DFT-PBEsol gives O6 Sn2 Ti1 in No. 163 (remark: doubtful: a label or description may not fit the structure that was computed) an energy relative to the P-31m order with 67% unlike pairs of -48.22 meV/atom. HSEsol predicts that Ba3 Co1 Cu2 La6 in No. 163 (remark: doubtful: it includes the strain energy of another functional's geometry) has an energy relative to the P-31m order with 67% unlike pairs of -4.310 meV/atom. r²SCAN+D3(BJ) gives Cl6 Li2 Te1 in No. 163 an energy relative to the P-31m order with 67% unlike pairs of -0.559 meV/atom. SevenNet-0 (machine-learned potential) gives F6 Li2 Te1 in No. 149 an energy relative to the P-31m order with 67% unlike pairs of 47.06 meV/atom. optB88-vdW predicts that Nb2MoO6 in P-31m (P-31m order with 33% unlike pairs) (remark: doubtful: it includes the strain energy of another functional's geometry) has an energy relative to the P-31m order with 67% unlike pairs of -81.92 meV/atom. OFR2 gives F6 Li2 W1 in No. 163 (remark: doubtful: it includes the strain energy of another functional's geometry) an energy relative to the P-31m order with 67% unlike pairs of 43.21 meV/atom. DFT (LDA) predicts that FeSb2O6 in P-31c (remark: doubtful: it includes the strain energy of another functional's geometry) has an energy relative to the P-31m order with 67% unlike pairs of -56.42 meV/atom. HSE06+D3(BJ) gives Hf1 Se6 Ti2 in No. 162 (P-31m-ordered, unlike-pair fraction 33%) (remark: doubtful: it includes the strain energy of another functional's geometry) an energy relative to the P-31m order with 67% unlike pairs of 1.772 meV/atom. DFT-HSE06 gives Au1 Pd2 Te6 in No. 162 (P-31m-ordered, unlike-pair fraction 33%) (remark: doubtful: it includes the strain energy of another functional's geometry) an energy relative to the P-31m order with 67% unlike pairs of 7.290 meV/atom. optB88-vdW predicts that Pd1 Pt2 Se6 in No. 163 (remark: doubtful: it includes the strain energy of another functional's geometry) has an energy relative to the P-31m order with 67% unlike pairs of 2.254 meV/atom. r²SCAN50 gives S6 Sn2 Zr1 in No. 163 (remark: doubtful: it includes the strain energy of another functional's geometry) an energy relative to the P-31m order with 67% unlike pairs of -1.358 meV/atom. revM06 gives Mn2GeBr6 in P-31m (P-31m order with 33% unlike pairs) (remark: doubtful: it includes the strain energy of another functional's geometry) an energy relative to the P-31m order with 67% unlike pairs of 2.040 meV/atom. HSE06+D3 predicts that Ca2 Cl6 Pb1 in No. 163 has an energy relative to the P-31m order with 67% unlike pairs of -0.806 meV/atom.